Simulation summary

compound; symmetry; system; theory; result
potassium thallium neptunium telluride KTl3Np2Te6; C2/m; 237Np Mössbauer spectroscopy; r2SCAN+rVV10; isomer shift against NpAl2 (Np) 14 mm/s
intermetallic TaCrMnGa; F-43m; -; r2SCAN meta-GGA; "interband ε2 (3 eV) 26; interband ε2 (5 eV) 10"
Rb3LiU2Se6; C2/m; -; r2SCAN+rVV10; volume 30.3 Å³/atom
La2CoNi3; R-3m; -; r2SCAN meta-GGA; volume 16.3 Å³/atom
La3N2Br; P63/mmc; -; r2SCAN meta-GGA; "absorption of a small sphere in water (400 to 700 nm) 17 μm²/μm³; absorption of a small sphere in water (700 to 1350 nm) 17 μm²/μm³"
intermetallic BaLaPd4Sn2; P-6m2; -; r2SCAN meta-GGA; "field gradient Vzz (Ba) -13.1 ×10²¹ V/m²; field gradient's asymmetry (Ba) 0.00; quadrupole coupling size (Ba) 75.0 MHz; highest NQR line (Ba) 37.5 MHz; field gradient Vzz (La) -9.56 ×10²¹ V/m²; field gradient's asymmetry (La) 0.00"
MgZnAl; Imma; -; r2SCAN meta-GGA; states at the Fermi level 0.36 per eV per atom
As2CsS7Y; C2; -; r2SCAN+rVV10; "mean Bader basin volume (Cs) 39.1 Å³; mean Bader basin volume (Y) 14.8 Å³; mean Bader basin volume (As) 14.3 Å³; mean Bader basin volume (S) 32.3 Å³"